Simulation summary

rev-vdW-DF2 run on Sn3F8 (P21/c) finished: crystallographic density Dx = 4.82 g/cc, decomposition energy (negative if stable) = 13 meV atom⁻¹
r2SCAN+rVV10 run on Rb4Ag3Sn14Sb6 (Pm-3, #200), no spin finished: crystallographic density Dx = 5.61 g/cc, crystal binding energy relative to isolated atoms = 3.05 eV/atom, D(EF) = 0.334 per eV per atom
PBE run on Li5Cu2Ge2 (P-3m1) finished: crystallographic density Dx = 4.06 g/cc, decomposition energy (negative if stable) = -6 meV atom⁻¹, crystal binding energy relative to isolated atoms = 2.82 eV/atom, D(EF) = 0.16 per eV per atom
r2SCAN run on SrPt (P6_3/mmc, #194) finished: crystallographic density Dx = 8.53 g/cc, decomposition energy (negative if stable) = -17 meV atom⁻¹, crystal binding energy relative to isolated atoms = 4.64 eV/atom, D(EF) = 0.31 per eV per atom
r2SCAN run on CaSnSe2 (R-3m, #166) finished: crystallographic density Dx = 4.84 g/cc, decomposition energy (negative if stable) = 72 meV atom⁻¹, crystal binding energy relative to isolated atoms = 3.92 eV/atom
r2SCAN+rVV10 run on PbPoF6 (R-3, #148) finished: crystallographic density Dx = 6.08 g/cc, decomposition energy (negative if stable) = 119 meV atom⁻¹, crystal binding energy relative to isolated atoms = 3.75 eV/atom
optB86b-vdW run on niobium tetratelluride (P4/mcc, #124) finished: crystallographic density Dx = 6.82 g/cc, D(EF) = 0.36 per eV per atom
r2SCAN run on GaGeP (Pmn21) finished: crystallographic density Dx = 4.55 g/cc, decomposition energy (negative if stable) = 22 meV atom⁻¹, crystal binding energy relative to isolated atoms = 3.70 eV/atom
r2SCAN run on Sc2AlO (P6_3/mmc, #194) finished: crystallographic density Dx = 3.53 g/cc, decomposition energy (negative if stable) = 105 meV atom⁻¹, crystal binding energy relative to isolated atoms = 5.39 eV/atom, D(EF) = 0.38 per eV per atom
r2SCAN run on KZnAsO4 (Cc, #9) finished: crystallographic density Dx = 3.74 g/cc, decomposition energy (negative if stable) = -23 meV atom⁻¹, crystal binding energy relative to isolated atoms = 4.10 eV/atom
r2SCAN run on BaPdH3 (Cmcm, #63) finished: crystallographic density Dx = 5.65 g/cc, crystal binding energy relative to isolated atoms = 2.95 eV/atom, D(EF) = 0.143 per eV per atom
r2SCAN run on Sc2GaC (P63/mmc) finished: crystallographic density Dx = 4.14 g/cc, decomposition energy (negative if stable) = 70 meV atom⁻¹, crystal binding energy relative to isolated atoms = 5.25 eV/atom, D(EF) = 0.59 per eV per atom